Computed values

Calculations on a freestanding 1.42-nm-thick (001)-oriented thin film of Os-Al compound Os₂Al₃ (space group I4/mmm) (slab of 10 atomic planes cleaved to leave Al 1.26 Å above the underlying Os plane on each face, conduction along [010] at 300 K) with PBEsol on rescaled r²SCAN geometries (remark: not checked against measurements) yield a ballistic Landauer conductance per width of 9.59 G₀/nm, a Sharvin conductance per unit area of 0.525 ×10¹⁵ S/m², a bulk-normalized ballistic conductance per area of 0.941 and an electrical conductivity normalized to the bulk value for the same constant relaxation time of 1.09. With PBEsol on HSE06 geometries, we obtain for Cl on O's site next to N on O's site in monoclinic ZrO2 (space group P21/c) (charge +3, spin 1/2, on the O site with 3 Zr at a mean 2.09 Å and the O site with 3 Zr at a mean 2.09 Å, about C1 symmetry, nucleus: Zr with 6 O at 2.07 to 2.34 Å and 1 N at 2.26 Å, 2.26 Å from the atom with the most spin) a ⁹¹Zr nuclear quadrupole coupling constant (NQCC) of 29.6 MHz and a N↑ − N↓ in the atom's Voronoi cell of -0.002 electrons.